DFT results

1. Sr2InGe (Amm2): r2SCAN interband ε2 (3 eV) 12, interband ε2 (5 eV) 5.2
2. NbRhZn (P-62m): r2SCAN interband ε2 (0.5 eV) 75, interband ε2 (0.75 eV) 44, interband ε2 (1 eV) 29, interband ε2 (1.25 eV) 31, interband ε2 (1.5 eV) 28, interband ε2 (2 eV) 30
3. La2PdAl (No. 160): r2SCAN interband ε2 (0.5 eV) 79, interband ε2 (0.75 eV) 48, interband ε2 (1 eV) 38, interband ε2 (1.25 eV) 29, interband ε2 (1.5 eV) 24, interband ε2 (2 eV) 22
4. Re3As7 (Im-3m): r2SCAN interband ε2 (0.5 eV) 23, interband ε2 (0.75 eV) 15, interband ε2 (1 eV) 3.8, interband ε2 (1.25 eV) 3.1, interband ε2 (1.5 eV) 3.0, interband ε2 (2 eV) 15
5. YAg2SnCl8 (No. 10): r2SCAN+rVV10 interband ε2 (3 eV) 0.33, interband ε2 (5 eV) 2.1
6. SrPdGaAl (R3m): r2SCAN interband ε2 (3 eV) 5.1, interband ε2 (5 eV) 5.4
7. BaCa10Mg2 (Fmmm): r2SCAN interband ε2 (0.5 eV) 71, interband ε2 (0.75 eV) 35, interband ε2 (1 eV) 17, interband ε2 (1.25 eV) 9.8, interband ε2 (1.5 eV) 6.5, interband ε2 (2 eV) 3.5
8. Y3NiPt2In3 (No. 189): r2SCAN interband ε2 (3 eV) 12, interband ε2 (5 eV) 7.7
9. ScTi2Pt9 (No. 123): r2SCAN interband ε2 (3 eV) 33, interband ε2 (5 eV) 7.3
10. ZrTaNi6 (No. 187): r2SCAN interband ε2 (3 eV) 20, interband ε2 (5 eV) 8.7
11. Ba3Zn2In2Sn4 (P-3m1): r2SCAN interband ε2 (0.5 eV) 6.6, interband ε2 (0.75 eV) 6.3, interband ε2 (1 eV) 13, interband ε2 (1.25 eV) 25, interband ε2 (1.5 eV) 26, interband ε2 (2 eV) 19
12. SrCu3Rh4O12 (No. 204): r2SCAN+U interband ε2 (0.5 eV) 25, interband ε2 (0.75 eV) 11, interband ε2 (1 eV) 5.4, interband ε2 (1.25 eV) 2.6, interband ε2 (1.5 eV) 2.1, interband ε2 (2 eV) 6.9
13. Ba4Mg3Ga (No. 123): r2SCAN interband ε2 (3 eV) 6.2, interband ε2 (5 eV) 2.2
14. ZrNiAl5 (P4/mmm): r2SCAN interband ε2 (0.5 eV) 40, interband ε2 (0.75 eV) 32, interband ε2 (1 eV) 22, interband ε2 (1.25 eV) 21, interband ε2 (1.5 eV) 19, interband ε2 (2 eV) 19
15. perovskite-type DyRh3B: r2SCAN interband ε2 (3 eV) 14, interband ε2 (5 eV) 11
16. Sr3In5 (No. 63): r2SCAN interband ε2 (3 eV) 13, interband ε2 (5 eV) 3.9
17. Y2FeAuC (No. 123): r2SCAN interband ε2 (3 eV) 9.1, interband ε2 (5 eV) 6.6
18. Ho5In3 (P63/mcm): r2SCAN interband ε2 (0.5 eV) 51, interband ε2 (0.75 eV) 33, interband ε2 (1 eV) 29, interband ε2 (1.25 eV) 22, interband ε2 (1.5 eV) 21, interband ε2 (2 eV) 19
19. La4GeSe2S (No. 74): r2SCAN+rVV10 interband ε2 (0.5 eV) 11, interband ε2 (0.75 eV) 4.7, interband ε2 (1 eV) 2.5, interband ε2 (1.25 eV) 2.9, interband ε2 (1.5 eV) 4.8, interband ε2 (2 eV) 6.3
20. YFe (No. 194): r2SCAN+rVV10 interband ε2 (0.5 eV) 42, interband ε2 (0.75 eV) 29, interband ε2 (1 eV) 34, interband ε2 (1.25 eV) 27, interband ε2 (1.5 eV) 18, interband ε2 (2 eV) 17
21. Lu5Au2Te2 (No. 64): r2SCAN+rVV10 interband ε2 (3 eV) 7.2, interband ε2 (5 eV) 9.4
22. SrY2Ag3 (No. 123): r2SCAN interband ε2 (3 eV) 6.9, interband ε2 (5 eV) 5.1
23. MgCoGa5 (No. 123): r2SCAN interband ε2 (3 eV) 25, interband ε2 (5 eV) 6.0
24. LaNi5Ge3 (No. 63): r2SCAN interband ε2 (0.5 eV) 78, interband ε2 (0.75 eV) 53, interband ε2 (1 eV) 40, interband ε2 (1.25 eV) 30, interband ε2 (1.5 eV) 25, interband ε2 (2 eV) 17